| Crystal | Symmetry | Functional | Remark | Magnetic moment [Bohr magnetons per atom] |
|---|---|---|---|---|
| LaCoIr3B4 | P2 | DFT-r2SCAN | - | 0.00 |
| FeCrYSi2 | P4/nmm | DFT-r2SCAN | - | 0.00 |
| TaB3 | R-3m | DFT-r2SCAN | - | 0.00 |
| ScBe2F7 | Immm | DFT-r2SCAN | - | 0.00 |
| Li2C2O4 | P21/c | r²SCAN+rVV10 | - | 0.00 |
| Pd2VLi | I4/mmm | DFT-r2SCAN | - | 0.00 |
| MnCa2O3 | Pmmn | r²SCAN+U | - | 0.00 |
| ScNaK2Cl6 | Fm-3m | r²SCAN+rVV10 | - | 0.00 |
| Fe2Sb2O7 | Fd-3m | r²SCAN+U | - | 0.00 |
| Cr2RbOF5 | I41md | r²SCAN+U | - | 0.00 |
| Al5OsRe3W | P4mm | DFT-r2SCAN | - | 0.00 |
| Mn2Na3Cl8 | C2/c | DFT-HSE06 | - | 0.00 |
| Si5As2P2H8 | C2 | DFT-r2SCAN | - | 0.00 |
| Ti2NaO4 | Pmmn | r²SCAN+U | the magnetic order is undecided | 0.00 |
| CuNiEuP2 | I-4m2 | DFT-r2SCAN | the magnetic order is undecided | 1.35 |
| MgCa7 | Im-3m | DFT-r2SCAN | - | 0.00 |